First-principles data

With DFT-PBEsol, we obtain for Sc3Al (space group P63/mmc) (remark: the magnetic order is undecided) a net magnetic moment of 0.07 μB per atom.